* In single atom on free-standing 1L h-BN with a four-atom vacancy cluster (one N plus three neighbours) terminated by 6 H, one per rim atom, at the transition state for passing through: r²SCAN+rVV10 distance from the sheet's mid-plane 0.03 Å, Bader charge of In 0.10 e, Hirshfeld moment of In 0.62 μB, net spin moment 1 μB, shortest In-H distance 2.25 Å, shortest In-N distance 2.54 Å
* single In atom on free-standing monolayer 1H-MoS2 with a V_MoS6 vacancy complex (one Mo and its six S neighbours missing), where it lands: r²SCAN+rVV10 (remark: this method missed its lab check) distance from the sheet's mid-plane 0.00 Å
* lone vanadium atom on a free-standing one-layer 1T-SnS2 membrane with two S vacancies, one in each face and as near each other as possible, where it lands: r²SCAN+rVV10 (remark: this method missed its lab check) distance from the sheet's mid-plane 0.23 Å
* K/1H-MoTe2 free-standing monolayer with one Te2 double vacancy, both Te atoms of a column removed (one K atom), where it lands: r²SCAN+rVV10 (remark: this method missed its lab check) distance from the sheet's mid-plane 3.42 Å
* Cu/1H-WSe2 free-standing monolayer with one Se2 double vacancy, both Se atoms of a column removed (one Cu atom), where it lands: r²SCAN+rVV10 (remark: this method missed its lab check) distance from the sheet's mid-plane 1.95 Å
* single In atom on freestanding 1H-phase WSe2 monolayer with both Se atoms removed from each of two neighbouring columns, where it lands: r²SCAN+rVV10 (remark: this method missed its lab check) distance from the sheet's mid-plane 2.91 Å
* single copper adatom on suspended monolayer MoTe2 (1H polytype) without defects, where it lands: r²SCAN+rVV10 (remark: this method missed its lab check) distance from the sheet's mid-plane 2.90 Å
* Ru adatom on free-standing h-BN monolayer containing a four-atom nanopore (one N and its three nearest neighbours) with O in place of its 6 rim atoms, where it lands: r²SCAN+rVV10 (remark: this method missed its lab check) distance from the sheet's mid-plane 1.85 Å
* single hafnium adatom on suspended monolayer WSe2 (1H polytype) without defects, at the transition state for passing through: r²SCAN+rVV10 (remark: the highest hop lies on one face, not in the crossing) distance from the sheet's mid-plane 3.08 Å, Bader charge of Hf 1.11 e, Hirshfeld moment of Hf 1.36 μB, net spin moment 2 μB, shortest Hf-Se distance 2.48 Å, shortest Hf-W distance 3.07 Å
* Zn adatom on porous free-standing graphene lacking one six-atom ring, with 6 in-plane O atoms taking the place of the rim atoms, where it lands: r²SCAN+rVV10 (remark: this method missed its lab check) distance from the sheet's mid-plane 2.12 Å
* single Rh adatom on free-standing pristine monolayer 1H-MoS2 under 2% biaxial tensile strain, at the transition state for passing through: r²SCAN+rVV10 distance from the sheet's mid-plane 1.02 Å, Bader charge of Rh 0.16 e, Hirshfeld moment of Rh 0.12 μB, net spin moment 1 μB, shortest Rh-S distance 2.25 Å, shortest Rh-Mo distance 2.50 Å
* single Ta atom on free-standing monolayer 1H-WS2 with a V_WS6 vacancy complex (one W and its six S neighbours missing), at the transition state for passing through: r²SCAN+rVV10 distance from the sheet's mid-plane 0.52 Å, Bader charge of Ta 0.84 e, Hirshfeld moment of Ta 0.28 μB, net spin moment 1 μB, shortest Ta-W distance 2.89 Å, deformation energy of the sheet 1.03 eV